Computed values

crystal; space group; system; theory; result
In2AlGaN4; Cm; 1 + 1 superlattice; PBEsol; "mean distance from Al to its 4 nearest neighbours 1.936 Å; mean distance from Ga to its 4 nearest neighbours 1.979 Å"
AlInGaP2As; Pmm2, No. 25; 1 + 1 superlattice; PBE; mean distance from Al to its 4 nearest neighbours 2.433 Å